When Ag₃CrS₄ (Pmn2₁, orthorhombic) is calculated with r²SCAN, the worst-axis resistivity scaling figure of merit ρ0 × λ is 81.8 ×10⁻¹⁶ Ω m² and the transport spin polarization Pt is 100 %.

When Sr₂Mg₃Zn (R3̄m, rhombohedral) is calculated with r²SCAN, the worst-axis resistivity scaling figure of merit ρ0 × λ is 14.8 ×10⁻¹⁶ Ω m².

When Y2NiRh (P21/m) is calculated with r²SCAN, the worst-axis resistivity scaling figure of merit ρ0 × λ is 22.6 ×10⁻¹⁶ Ω m².

We ran r²SCAN on Zr₂FeAu (P4/mmm, tetragonal) and found that its worst-axis resistivity scaling figure of merit ρ0 × λ is 22.6 ×10⁻¹⁶ Ω m².